| Formula | Symmetry | Case | experiment | Theory | Remark | Result |
|---|---|---|---|---|---|---|
| ZrS | P6_3/mmc, no. 194 | - | - | RPA on RPBE's orbitals, for r²SCAN+rVV10's lowest face | - | E_surf (RPA) 1.52 J/m² |
| Mo3CoB3 | Cmcm | (130) surface | - | the study of adsorption in BEEF-vdW (on RPBE's structures) | - | BEEF-vdW uncertainty in the adsorption energy of CO 0.17 eV |
| wurtzite GaAs | - | - | GaAs (phase not stated): hole mass 0.082 m_e (4 K) | r²SCAN+rVV10 | - | energy separation to the next conduction band at the CBM 0.05 eV; minimum splitting between the top two valence bands near the VBM 0.00 eV; hole effective mass in the lightest direction 0.46 m_e; mh* along the heaviest direction 0.79 m_e; energy separation between the VBM and the opposite-spin valence band edge 0.00 eV; energy separation between the highest and second-highest valence bands at the VBM k-point 0.00 eV |
| Ba3Al5 | P6_3/mmc, no. 194 | spin-paired calculation | - | r2SCAN meta-GGA | - | atomic volume 30.1 Å^3/atom |
| Hf2Be2Tl | P4/mbm, no. 127 | (100)-oriented surface | - | r2SCAN meta-GGA | - | specific surface energy 2.13 J/m² |
| β-GaS | P6_3/mmc, no. 194 | - | - | G0W0@r²SCAN | - | calculated Eg,dir − Eg (G0W0, no excitonic effects) 0.25 eV |
| NiAuBi3 | P2_1/m, no. 11 | - | - | DFT (PBEsol) | - | magnetic moment 0.00 μ_B/atom |
| SrMoO3 | C2/m, no. 12 | - | SrMoO3 (perovskite, Pm-3m): density 6.12 g/cm³ (from unit-cell volume) | r²SCAN+U | - | theoretical density 5.99 g cm⁻³; energy relative to competing phases 9 meV/atom |
| CaSn2O3 | Pnma, no. 62 | missing oxygen atom | - | the study of a defect in DD-RSH-CAM (with r²SCAN+rVV10's lattice and size correction) | - | distance of the deepest anion-vacancy transition level from the closest band edge in DD-RSH-CAM 0.89 eV; depth of the defect donor level below the conduction band edge (DD-RSH-CAM functional) 0.80 eV |
| η-MgZn2 | - | - | MgZn2 (η', distorted Ni2In (B8_2) type, P21/m): density 4.34 g/cm³ (density from lattice constants, precipitate in Al-Zn-Mg alloy, electron diffraction) | r2SCAN meta-GGA | - | theoretical density 5.31 g cm⁻³; energy relative to competing phases -21 meV/atom; cohesive energy Ec 1.71 eV atom⁻¹; Fermi-level density of states 0.22 per eV per atom |
| Ga8As7N | F-43m, no. 216 | - | - | r²SCAN+rVV10 | - | formation energy per atom -0.34 eV atom⁻¹ |
| Cu2HgSiTeS3 | Cm, no. 8 | - | - | HSE06 hybrid DFT | - | calculated smallest direct gap 1.25 eV; calculated band gap with SOC 1.21 eV |
| Sc3Te2S | C2/m, no. 12 | - | - | r²SCAN+rVV10 | - | magnetic moment 0.00 μ_B/atom |
| ordered Mg0.75Cd0.25Te | P-43m, no. 215 | - | - | r²SCAN+rVV10 | - | magnetic moment 0.00 μ_B/atom |
| IrSbS | Pca2_1, no. 29 | - | - | a search for surface states (r²SCAN) | - | calculated band gap narrowing due to unoccupied surface states 0.11 eV; calculated extension of filled surface states into the gap from the valence band edge 0.33 eV; calculated total extent of surface states into the band gap 0.44 eV |
| Zn2Ni3SbO8 | C2/m, no. 12 | - | - | HSE06 hybrid DFT | - | calculated smallest direct gap 1.45 eV; theoretical density 6.17 g cm⁻³; energy relative to competing phases -5 meV/atom |
| InSn2Bi | Pmmn | (010) surface | - | RPBE | - | specific surface energy 0.22 J/m² |
| URuSb2 | P4/nmm, no. 129 | - | - | r²SCAN+rVV10 | - | atomic volume 22.5 Å^3/atom |
| NaNd(CO3)2 | Pmc2_1, no. 26 | - | - | G0W0@r²SCAN | 4f levels left out | calculated Eg,dir − Eg (G0W0, no excitonic effects) 0.15 eV |
| Hf5Al3N | P6_3/mcm, no. 193 | - | - | r²SCAN, harmonic | - | minimum optical phonon frequency at q = 0 (r2SCAN, imaginary given as negative) -26 cm-1; r2SCAN wavenumber of the highest optical mode at Γ excluding the non-analytical term 579 cm-1; lowest r2SCAN phonon frequency at zone-boundary points q = G/2 (negative if imaginary) 14 cm-1; softest unstable phonon frequency calculated with the r2SCAN functional (negative, or 0 if there is none) -26 cm-1; highest r2SCAN phonon frequency 579 cm-1 |
| Nd2SnTe | I4_1/amd, no. 141 | - | - | r2SCAN meta-GGA | - | rigidity modulus 33 GPa; tensile modulus 82 GPa |
| K2LiNbO4 | P2_1/c, no. 14 | (001)-oriented surface | - | r2SCAN meta-GGA | on (001), next to K, Nb and O | r²SCAN barrier height ΔE‡ for dissociating adsorbed H2 1.17 eV; energy barrier for dissociating gaseous H2 on the surface (r²SCAN) 1.097 eV; r²SCAN transition state energy for dissociative chemisorption of H2 1.10 eV |
| L12 MgAg3 | Pm-3m, no. 221 | - | - | r2SCAN meta-GGA | - | formation energy per atom -0.12 eV atom⁻¹ |
| UNbC2 | R-3m | (10-14) surface | - | r2SCAN meta-GGA | - | specific surface energy 1.64 J/m² |